DFT results

According to HSE06 hybrid DFT, Ge_i in cubic BGO (Bi4Ge3O12) (I-43d) has a charge-state transition level (+4/+2) referenced to the VBM of 2.06 eV, a charge-state transition level (+4/+2) under the CBM of 2.90 eV, a charge-state transition level (+2/0) referenced to the VBM of 2.85 eV, a charge-state transition level (+2/0) under the CBM of 2.11 eV, a charge-state transition level (0/-2) referenced to the VBM of 3.79 eV and a charge-state transition level (0/-2) under the CBM of 1.16 eV.

At the DD-RSH-CAM level, Va_Se in tetragonal bismuth copper oxyselenide (BiCuOSe) (P4/nmm) (remark: further charges may be stable) shows a charge-state transition level (+2/0) referenced to the VBM of 0.91 eV and a charge-state transition level (+2/0) under the CBM of 0.35 eV.

According to CCSD(T) embedded in RPA+, the B–vacancy pair moving on the Ga sublattice in wurtzite gallium(III) nitride (charge state -3) (remark: this method missed its lab check) has an E_mig for diffusion in three dimensions of 2.21 eV.

According to r2SCAN+rVV10, trigonal Br1 Ge1 I1 (P3m1) has a monolayer thickness excluding van der Waals radii of 3.35 Å, a layer strain upon isolation from the bulk of 0.0 %, a basal spacing of the crystal of 6.58 Å and a closest interlayer contact distance of 4.01 Å.

According to r2SCAN meta-GGA, the orthorhombic P1 Sc3(100) surface (Pnma) (terminated by a half-occupied layer of Sc over Sc) has a vacuum work function of 3.18 eV.

According to r2SCAN with HSE06 band edges, Ca_i in weberite calcium pyroantimonate (remark: further charges may be stable) has an unpaired-spin count for q = +2 of 0.00 and an unpaired-spin count for q = +1 of 1.

According to HSE06 hybrid DFT, a chemically disordered alloy of CuBS0.5Se1.5 (I-42d) has a calculated band-gap energy (incl. SOC) of 2.37 eV and a calculated bandgap bowing coefficient b of 0.50 eV.

According to r2SCAN meta-GGA, the (100) surface plane of monoclinic cesium lanthanum sulfate (CsLa(SO4)2) (P21/c) (terminated by Cs over 2 O, from the bulk band edges) has an E_vac − E_VBM of 5.92 eV.